BiAsO3 in P21/c / r2SCAN+D4 / bulk modulus B0 31 GPa
Sr2NCl in R-3m / r2SCAN+rVV10 / bulk modulus B0 56 GPa
HgMgSi2O6 in C2/c / r²SCAN / bulk modulus B0 102 GPa
InRuSi2P5 in P1 / r²SCAN / bulk modulus B0 112 GPa
RbPaO3 (rubidium protactinium oxide) in Pm-3m / r2SCAN+rVV10 / bulk modulus B0 147 GPa
Cu2TaPdTe4 (copper tantalum palladium telluride) in P-42m / r²SCAN / bulk modulus B0 31 GPa
kagome-staircase V2Ni3O8 / r2SCAN+U / bulk modulus B0 142 GPa; vs observed: bulk modulus 139 GPa (orthorhombic kagome staircase, 298 K, third-order Birch-Murnaghan fit, synchrotron X-ray diffraction)
Mn-Ir-Pd compound Mn3Ir3Pd2 in P4mm / r²SCAN / bulk modulus B0 194 GPa
Ba6CdNi2W3O18 in P-3m1 / r²SCAN / bulk modulus B0 140 GPa
Nb3C2S2 in P-3m1 / r²SCAN / bulk modulus B0 74 GPa
HgSn9Se18 (mercury tin selenide) in C2/m / r2SCAN+rVV10 / bulk modulus B0 30 GPa
GaSiAs in Pmn21 / r²SCAN / bulk modulus B0 79 GPa
LiLa3MgO6 (lithium lanthanum magnesium oxide) in R-3c / r²SCAN / bulk modulus B0 124 GPa
Pd6Se (palladium selenide) in P4/mmm / GGA-PBEsol / bulk modulus B0 174 GPa
OsSbSe in P21/c / r2SCAN+rVV10 / bulk modulus B0 152 GPa
BaSiSe2S in Pnma / r²SCAN / bulk modulus B0 35 GPa
ZrNi2P2 (zirconium nickel phosphide) in I4/mmm / r²SCAN / bulk modulus B0 189 GPa
MnCoRhSb in F-43m / r²SCAN / bulk modulus B0 173 GPa
SrY3Si4 (strontium yttrium silicide) in Pmmn / r2SCAN+rVV10 / bulk modulus B0 72 GPa
Li2MnC (lithium manganese carbide) in P6/mmm / r²SCAN / bulk modulus B0 59 GPa
Hf12NiBe11HgCs2Te12 in P1 / r2SCAN+rVV10 / bulk modulus B0 38 GPa
Sn8Zn15PtSi8P32 in P-4 / r²SCAN / bulk modulus B0 83 GPa
Tb5Ag2Sb (terbium silver antimonide) in I4/mcm / r2SCAN+rVV10 / bulk modulus B0 65 GPa
La2GeSb in P42/mmc / r2SCAN+rVV10 / bulk modulus B0 58 GPa
ordered Cd0.25Zn0.75Se in P-43m / r2SCAN+rVV10 / bulk modulus B0 64 GPa
CuVO3 in R3c / r2SCAN+U / bulk modulus B0 136 GPa
IrF3 in R-3c / r2SCAN+rVV10 / bulk modulus B0 77 GPa
ZrCoP (zirconium cobalt phosphide) in P-62m / r²SCAN / bulk modulus B0 190 GPa
1T-NiLi2O2 / r2SCAN+U / bulk modulus B0 129 GPa
Ti-Au compound TiAu3 in I4/mmm / r²SCAN / bulk modulus B0 159 GPa
Zr2N2Te in P-3m1 / r2SCAN+rVV10 / bulk modulus B0 144 GPa
ZrOSe in P4/nmm / r²SCAN / bulk modulus B0 149 GPa